Simulation summary

Crystal; System; Theory; Remark; Result
amorphous Si3N4 with 4.3 NH2 and 4.3 NH per nm²; reaction N-H* + Ru(EtCp)(dmpd) → N-Ru(EtCp)* + Hdmpd (Ru(EtCp)(dmpd) = (2,4-dimethylpentadienyl)(ethylcyclopentadienyl)ruthenium), 1.16 nm² cell, gas at 10 Pa; transition-state theory on optB88-vdW//r2SCAN+rVV10; "r2SCAN+rVV10 missed its lab check on sticking probabilities; crowded by its periodic images; its edge-sharing tetrahedra may be unusually reactive; one patch of a glass that a learned potential made; the saddle may be that of another motion; the slab has a lower form"; "Arrhenius activation energy of the reaction from the adsorbed state (250 °C) 1.16 eV; log10 of the rate constant of the reaction from the adsorbed state in s⁻¹ (250 °C) 2.4; log10 of the reverse rate constant in s⁻¹ (250 °C) 9.3; log10 of the forward rate per site in s⁻¹, ignoring the reverse reaction (250 °C) -1.9"
bare W(110) slab; "reaction MoCl5 → MoCl4* + Cl* at a full inhibitor layer of butyl(dimethylamino)dimethylsilane (bound by SiMe2(nBu)(NMe2) → SiC8H20N* + ½ H2; 2.0 per nm²), less one molecule per cell,, A = 1.48 nm², P = 10 Pa"; transition-state theory on optB88-vdW//r2SCAN+rVV10; "not checked against measurements; from a constrained structure, not a true saddle; its electronic state is in doubt; with estimated vibrations"; "Arrhenius activation energy of the reaction from the adsorbed state (400 °C) 0.47 eV; log10 of the rate constant of the reaction from the adsorbed state in s⁻¹ (400 °C) 9.7; log10 of the forward rate per site in s⁻¹, ignoring the reverse reaction (400 °C) 4.1"
a-SiO2 slab with 4.1 surface OH per nm²; "reaction O-H* + MoOCl4 → O-MoOCl3* + HCl at a full inhibitor layer of bis(dimethylamino)dimethylsilane (bound by SiMe2(NMe2)2 + H* → SiC4H12N* + C2H7N; 2.1 per nm²), less one molecule per cell,, A = 1.45 nm², P = 10 Pa"; transition-state theory on r2SCAN+rVV10; "not checked against measurements; one patch of a glass that a learned potential made; the adsorbed precursor is ionized, so this holds only at about one per cell; the reference layer relaxed to a lower form; the slab has a lower form; with estimated vibrations"; "Arrhenius activation energy of the reaction from the adsorbed state (400 °C) 0.80 eV; log10 of the prefactor of the reaction from the adsorbed state in s⁻¹ (400 °C) 12.9; log10 of the rate constant of the reaction from the adsorbed state in s⁻¹ (400 °C) 6.9"
bare Mo(110) slab; "reaction Ru(EtCp)2 → C14H17Ru* + H* (by C-H scission; Ru(EtCp)2 = bis(ethylcyclopentadienyl)ruthenium) at a full inhibitor layer of (dimethylamino)trimethylsilane (bound by SiMe3(NMe2) → SiC5H14N* + ½ H2; 2.0 per nm²), A = 1.54 nm², P = 10 Pa"; transition-state theory on r2SCAN+rVV10; "not checked against measurements; the inhibitors move aside, over an unknown barrier; with estimated vibrations"; "Arrhenius activation energy of the reaction from the adsorbed state (250 °C) 1.01 eV; log10 of the prefactor of the reaction from the adsorbed state in s⁻¹ (250 °C) 12.9; log10 of the rate constant of the reaction from the adsorbed state in s⁻¹ (250 °C) 3.2; log10 of the reverse rate constant in s⁻¹ (250 °C) 2.6; log10 of the reaction probability per collision (250 °C) -8.6"
clean TiN(100) surface; "reaction Ru(EtCp)2 → C14H17Ru* + H* (by C-H scission, on the surface's metal atoms; Ru(EtCp)2 = bis(ethylcyclopentadienyl)ruthenium) at a full inhibitor layer of butanal (bound by butanal → C4H7O* + ½ H2; 5.6 per nm²), A = 1.78 nm², P = 10 Pa"; transition-state theory on rev-vdW-DF2//r2SCAN+rVV10; "not checked against measurements; a higher saddle may lie on the way; an unconfirmed saddle; with estimated vibrations"; "Arrhenius activation energy of the reaction from the adsorbed state (250 °C) 3.19 eV; log10 of the rate constant of the reaction from the adsorbed state in s⁻¹ (250 °C) -17.2; log10 of the reverse rate constant in s⁻¹ (250 °C) 11.5; log10 of the reaction probability per collision (250 °C) -30.1"
Si(100)-(2×1), with one H on each dimer atom; reaction Si-H* + Ru(tmm)(CO)3 → Si-Ru(CO)3(tmm·H)* (Ru(tmm)(CO)3 = tricarbonyl(trimethylenemethane)ruthenium), 1.18 nm² cell, gas at 10 Pa; transition-state theory on optB88-vdW//r2SCAN+rVV10; "r2SCAN+rVV10 missed its lab check on sticking probabilities; from a constrained structure, not a true saddle; with estimated vibrations"; "Arrhenius activation energy of the reaction from the adsorbed state (250 °C) 1.52 eV; log10 of the rate constant of the reaction from the adsorbed state in s⁻¹ (250 °C) -0.9; log10 of the reverse rate constant in s⁻¹ (250 °C) -1.9; log10 of the forward rate per site in s⁻¹, ignoring the reverse reaction (250 °C) -9.7"
bare Ru(0001); "reaction [C2H5O]* + Ru(PhEt)(Et-chd) → [C2H5O]Ru(PhEt)* + Et-chd (Ru(PhEt)(Et-chd) = (1-ethyl-1,4-cyclohexadiene)(ethylbenzene)ruthenium) at a full inhibitor layer of ethanol (bound by EtOH → C2H5O* + ½ H2; 5.7 per nm²), less one molecule per cell,, 1.57 nm² cell, gas at 10 Pa"; transition-state theory on r2SCAN+rVV10; "not checked against measurements; from a constrained structure, not a true saddle; the true top may be higher; with estimated vibrations"; "Arrhenius activation energy of the reaction from the adsorbed state (250 °C) 2.76 eV; log10 of the prefactor of the reaction from the adsorbed state in s⁻¹ (250 °C) 13.6; log10 of the rate constant of the reaction from the adsorbed state in s⁻¹ (250 °C) -13.0; log10 of the reaction probability per collision (250 °C) -26.8"
a-HfO2 slab with 6.7 surface OH per nm²; reaction OH* + Hacac → acac* + H2O (Hacac = acetylacetone (enol)), A = 1.19 nm², P = 10 Pa; transition-state theory on HSE06-D3(BJ)//r2SCAN+rVV10; "r2SCAN+rVV10 missed its lab check on sticking probabilities; one patch of a glass that a learned potential made"; "Arrhenius activation energy of the reaction from the adsorbed state (250 °C) 0.38 eV; log10 of the rate constant of the reaction from the adsorbed state in s⁻¹ (250 °C) 9.1; log10 of the reverse rate constant in s⁻¹ (250 °C) 11.1; log10 of the reaction probability per collision (250 °C) 0.0"
a-Ta2O5 slab with 4.7 surface OH per nm²; "reaction O-H* + HfCl4 → O-HfCl3* + HCl at a full inhibitor layer of butanethiol (bound by BuSH + OH* → C4H9S* + H2O; 3.1 per nm²), A = 1.27 nm², P = 10 Pa"; transition-state theory on ωB97M-V//r2SCAN+rVV10; "not checked against measurements; an unconfirmed saddle; one patch of a glass that a learned potential made; the slab has a lower form; with estimated vibrations"; "Arrhenius activation energy of the reaction from the adsorbed state (250 °C) 1.01 eV; log10 of the rate constant of the reaction from the adsorbed state in s⁻¹ (250 °C) 3.4; log10 of the reaction probability per collision (250 °C) 0.0"
model native oxide of Cu: Cu2O(100), bridging OH coverage 5.6 per nm²; "reaction [C6H6N]* + MoCl5 → Cl* + [C6H6N]MoCl4 at a full inhibitor layer of aniline (bound by aniline + OH* → C6H6N* + H2O; 4.2 per nm²), A = 1.43 nm², P = 10 Pa"; transition-state theory on optB88-vdW//r2SCAN+rVV10; "not checked against measurements; a surface atom is drawn up, over an unknown barrier; from a constrained structure, not a true saddle; its electronic state is in doubt; the adsorbed precursor is ionized, so this holds only at about one per cell; with estimated vibrations"; "Arrhenius activation energy of the reaction from the adsorbed state (400 °C) 2.29 eV; log10 of the rate constant of the reaction from the adsorbed state in s⁻¹ (400 °C) -4.3"
a-Al2O3 slab with 7.2 surface OH per nm²; "reaction Mo(CO)6 → Mo(CO)5* + CO at a full inhibitor layer of (dimethylamino)dimethyl(octyl)silane (bound by SiMe2(nOct)(NMe2) + H* → SiC10H23* + C2H7N; 2.7 per nm²), less one molecule per cell,, A = 1.11 nm², P = 10 Pa"; transition-state theory on ωB97M-V//r2SCAN+rVV10; "not checked against measurements; an unconfirmed saddle; one patch of a glass that a learned potential made; the slab has a lower form; with estimated vibrations"; "Arrhenius activation energy of the reaction from the adsorbed state (250 °C) 1.73 eV; log10 of the rate constant of the reaction from the adsorbed state in s⁻¹ (250 °C) -4.4; log10 of the reverse rate constant in s⁻¹ (250 °C) 6.0; log10 of the reaction probability per collision (250 °C) -16.1"
bare Cu(111); "reaction Hf(OtBu)4 → C16H35HfO4* + H* (by C-H scission; Hf(OtBu)4 = tetrakis(tert-butoxo)hafnium) at a full inhibitor layer of pyridine (bound by pyridine → C5H4N* + ½ H2; 4.7 per nm²), less one molecule per cell,, 1.48 nm² cell, gas at 10 Pa"; transition-state theory on r2SCAN+rVV10; "not checked against measurements; with estimated vibrations"; "Arrhenius activation energy of the reaction from the adsorbed state (250 °C) 1.52 eV; log10 of the prefactor of the reaction from the adsorbed state in s⁻¹ (250 °C) 11.6; log10 of the rate constant of the reaction from the adsorbed state in s⁻¹ (250 °C) -3.1; log10 of the reverse rate constant in s⁻¹ (250 °C) 9.3; log10 of the reaction probability per collision (250 °C) -15.7"
disordered RuO2 layer on Ru(0001), with 3.8 OH per nm² (a model of ruthenium's native oxide); "reaction O-H* + Ru(tmm)(CO)3 → O-Ru(CO)3(tmm·H)* (Ru(tmm)(CO)3 = tricarbonyl(trimethylenemethane)ruthenium) at a full inhibitor layer of bis(dimethylamino)dimethylsilane (bound by SiMe2(NMe2)2 + H* → SiC4H12N* + C2H7N; 1.9 per nm²), less one molecule per cell,, 1.57 nm² cell, gas at 10 Pa"; transition-state theory on rev-vdW-DF2//r2SCAN+rVV10; "not checked against measurements; from a constrained structure, not a true saddle; its electronic state is in doubt; one patch of a glass that a learned potential made; the true top may be higher; with estimated vibrations"; "Arrhenius activation energy of the reaction from the adsorbed state (250 °C) 0.85 eV; log10 of the rate constant of the reaction from the adsorbed state in s⁻¹ (250 °C) 4.2; log10 of the forward rate per site in s⁻¹, ignoring the reverse reaction (250 °C) -3.7"
amorphous TiO2 with 4.1 OH per nm²; "reaction O-H* + Hf(NMe2)4 → O-Hf(NMe2)3* + HNMe2 (Hf(NMe2)4 = tetrakis(dimethylamido)hafnium) at a full inhibitor layer of aniline (bound by aniline + OH* → C6H6N* + H2O; 2.7 per nm²), 1.46 nm² cell, gas at 10 Pa"; transition-state theory on rev-vdW-DF2//r2SCAN+rVV10; "not checked against measurements; one patch of a glass that a learned potential made; with estimated vibrations"; "Arrhenius activation energy of the reaction from the adsorbed state (250 °C) 1.02 eV; log10 of the rate constant of the reaction from the adsorbed state in s⁻¹ (250 °C) 3.3; log10 of the reaction probability per collision (250 °C) -2.8"
hydroxylated monoclinic ZrO2(-111), with 4.5 bridging OH per nm²; "reaction O-H* + Ru(tmm)(CO)3 → O-Ru(CO)3(tmm·H)* (Ru(tmm)(CO)3 = tricarbonyl(trimethylenemethane)ruthenium) at a full inhibitor layer of trimethoxy(propyl)silane (bound by Si(nPr)(OMe)3 + H* → SiC5H13O2* + CH4O; 2.3 per nm²), 1.33 nm² cell, gas at 10 Pa"; transition-state theory on ωB97M-V//r2SCAN+rVV10; "not checked against measurements; from a constrained structure, not a true saddle; with estimated vibrations"; "Arrhenius activation energy of the reaction from the adsorbed state (250 °C) 3.72 eV; log10 of the rate constant of the reaction from the adsorbed state in s⁻¹ (250 °C) -22.6; log10 of the reaction probability per collision (250 °C) -35.9"
clean TiSi2(001) with the C54 structure; "reaction MoCl5 → MoCl4* + Cl* at a full inhibitor layer of pyridine (bound by pyridine → C5H4N* + H*; 3.8 per nm²), less one molecule per cell,, A = 1.57 nm², P = 10 Pa"; transition-state theory on optB88-vdW//r2SCAN+rVV10; "not checked against measurements; the inhibitors move aside, over an unknown barrier; the slab has a lower form; with estimated vibrations"; "Arrhenius activation energy of the reaction from the adsorbed state (400 °C) 0.18 eV; log10 of the rate constant of the reaction from the adsorbed state in s⁻¹ (400 °C) 11.9; log10 of the reaction probability per collision (400 °C) 0.0"